1. B20 CrSi: AM05 unit-cell edge length a 4.541 angstrom; vs experiment: a = 4.62 Å (B20 (FeSi type))
2. K₂PdSe₁₀ [No. 55]: r2SCAN+D4 unit-cell edge length a 8.370 angstrom, b-axis length 16.554 angstrom, c-axis lattice parameter 11.052 angstrom